{"formula": "Ti2VS2Se4", "sg": "P3m1", "xc": "rev-vdW-DF2", "net spin moment [μB/atom]": 0.11}
{"formula": "Mg2SnGeO6", "sg": "R3", "case": "biaxial ε_∥ = +1%, (11-20) plane", "xc": "PBE+D3(BJ)", "strain energy per atom [meV atom⁻¹]": 1.918, "average in-plane stress (σ_xx + σ_yy)/2 (tensile > 0) [GPa]": 2.841}
{"formula": "B1 hafnium mononitride", "case": "biaxial ε_∥ = -0.8%, (001) plane", "xc": "DFT (PBEsol)", "density of states within about 0.2 eV of the Fermi energy [states/eV per atom]": 0.304, "average v_F [10⁵ m/s]": 10.88}
{"formula": "Ta3Sn", "sg": "Pm-3n", "xc": "DFT (LDA)", "computed band-gap energy [eV]": 0.00, "lab value": "band gap 0 eV (A15, a metal, no gap)"}
{"formula": "TaNbW5Mo", "sg": "R3m", "xc": "DFT (PBEsol)", "ΔE_f [eV per atom]": -0.07}
{"formula": "CrNbS4", "sg": "Cmmm", "xc": "DFT (PBE)", "remark": "doubtful: it includes the strain energy of another functional's geometry", "ΔE_f [eV per atom]": -0.78}
{"formula": "HgMg3S2Se2", "sg": "Pmm2", "xc": "r²SCAN+D3(BJ)", "m_e* [m_e]": 0.23}
{"formula": "thallous chloride", "sg": "Cmcm", "xc": "HSE06@PBE", "computed minimum vertical band gap [eV]": 2.902, "lab value": "TlCl (CsCl structure, Pm-3m): smallest direct gap 3.41 eV (4.2 K, X6+ to X6-)"}
{"formula": "orthorhombic perovskite strontium hafnate", "sg": "Pnma", "case": "biaxial ε_∥ = +1.2%, (001) plane", "xc": "DFT (PBEsol)", "distance from oxygen to the furthest atom in its first coordination sphere [angstrom]": 2.096, "perpendicular strain ε_⊥ along the (001) normal [%]": -0.958}
{"formula": "lithium iridate", "sg": "C2/m", "case": "ε_[001] = +1%, uniaxial", "xc": "DFT (PBEsol)", "lattice parameter a [angstrom]": 9.848, "lattice parameter b [angstrom]": 5.968, "c lattice constant [angstrom]": 5.307, "D_calc [g/cm3]": 5.498, "avg. NN distance r_NN [angstrom]": 1.874, "min. O–1NN distance [angstrom]": 1.790}
{"formula": "TiWAl2", "sg": "Pmmm", "xc": "DFT (LDA)", "computed band-gap energy [eV]": 0.00}
{"formula": "wurtzite SiGe", "xc": "SevenNet-l3i5 (machine-learned potential)", "atomic volume [Å^3/atom]": 21.9}